Computed values

La6CoAu2 (space group P21/c) was studied in r2SCAN, where its Fermi-level density of states g(E_F) in the presence of SOC equals 0.92 per eV per atom.

Within r2SCAN, Pd2Ag3Au (space group Cmmm) is found to have a Fermi-level density of states g(E_F) in the presence of SOC of 0.31 per eV per atom.

Within r2SCAN, Mn2Pd3Sn (space group C2/m) is found to have a Fermi-level density of states g(E_F) in the presence of SOC of 0.31 per eV per atom.

Within r2SCAN, MgRhIr2B (space group P4/mmm) is found to have a Fermi-level density of states g(E_F) in the presence of SOC of 0.40 per eV per atom and an atomisation energy per atom including spin-orbit effects of 5.52 eV atom⁻¹.